DFT (r2SCAN) predicts that Ba2MnO2Cl2 in No. 139 (fixed Sr2MnO2Cl2 cell) has a calculated bandgap of 0.00 eV. DFT (PBEsol) predicts that Sr2Ga3Al in No. 8 has a calculated bandgap of 0.00 eV. PET-OMAD-S (machine-learned potential) predicts that Ba2AgO2F in No. 166 (remark: without LO-TO splitting) has a highest phonon wavenumber at q = 0 (without LO–TO splitting) of 542 cm-1. DFT (r2SCAN) predicts that Ga2AlAs3 in No. 21 (remark: without LO-TO splitting) has a highest phonon wavenumber at q = 0 (without LO–TO splitting) of 369 cm-1.